* rock-salt SnAs (space group Fm-3m), +2% uniaxial strain along [001], other dimensions held: LDA average DOS within approximately ±0.2 eV of the Fermi level 0.317 states/eV per atom, avg. Fermi velocity v_F 14.82 10⁵ m/s
* AlBP2 (space group P-4m2): PBE+D3(BJ) calculated E_g (direct) 0.702 eV